Calculated properties

- nickel monoaluminide (No. 221), chlorine-for-aluminum substitution: RPBE + defect scattering theory (remark: not checked against measurements) residual resistivity per atomic percent in the dilute limit 12.1 μΩ cm per at.%
- Al3 Ru2 (I4/mmm), Ru self-interstitial (Ru(i)): RPBE + defect scattering theory (remark: not checked against measurements) orientationally averaged specific residual resistivity (dilute limit) 62.6 μΩ cm per at.%
- copper dialuminide (CuAl2) (I4/mcm), Fe substituting for Al (Fe(Al)): RPBE + defect scattering theory (remark: not checked against measurements) orientationally averaged specific residual resistivity (dilute limit) 8.69 μΩ cm per at.%
- scandium trialuminide (Al3Sc) (Pm-3m), Mg substituting for Al (Mg(Al)): r2SCAN + defect scattering theory (remark: not checked against measurements) residual resistivity per atomic percent in the dilute limit 1.87 μΩ cm per at.%
- cobalt monosilicide (CoSi) (P213), Co-on-Si antisite defect (Co(Si)): r2SCAN + defect scattering theory (remark: not checked against measurements; only the initial slope, as a whole at.% may add far less; the functionals differ widely; may not be converged with the cell's size) residual resistivity per atomic percent in the dilute limit 665 μΩ cm per at.%
- molybdenum disilicide (MoSi2) (I4/mmm), Cr substituting for Mo (Cr(Mo)): RPBE + defect scattering theory (remark: not checked against measurements; only the initial slope, as a whole at.% may add far less; may not be converged with the cell's size) orientationally averaged specific residual resistivity (dilute limit) 1.85 μΩ cm per at.%
- dinickel silicide (Ni2Si) (Pnma), W substituting for Si (W(Si)): RPBE + defect scattering theory (remark: not checked against measurements) orientationally averaged specific residual resistivity (dilute limit) 36.7 μΩ cm per at.%
- Al3 Ni2 (P-3m1), off-center F on Al's site, Al 2d site: LAK + defect scattering theory (remark: not checked against measurements) orientationally averaged specific residual resistivity (dilute limit) 29.8 μΩ cm per at.%
- nickel monosilicide (NiSi) (Pnma), vacant Ni site (Va(Ni)): RPBE + defect scattering theory (remark: not checked against measurements) orientationally averaged specific residual resistivity (dilute limit) 10.8 μΩ cm per at.%
- gold (Au) (Fm-3m), substitutional Ar impurity (Ar(Au)): LAK + defect scattering theory residual resistivity per atomic percent in the dilute limit 4.67 μΩ cm per at.%
- iridium (Ir) (Fm-3m), interstitial N (N(i)): LAK + defect scattering theory residual resistivity per atomic percent in the dilute limit 4.00 μΩ cm per at.%
- NbSi2 (P6222), interstitial Nb: RPBE + defect scattering theory (remark: not checked against measurements; less reliable, as a host atom has left its site) orientationally averaged specific residual resistivity (dilute limit) 76.2 μΩ cm per at.%